First-principles data

1. Ca2ZnWO6 in P21/c: HSE06 hybrid DFT calculated lowest direct bandgap 4.69 eV
2. α-P3N5 in C2/c: HSE06 hybrid DFT calculated lowest direct bandgap 5.33 eV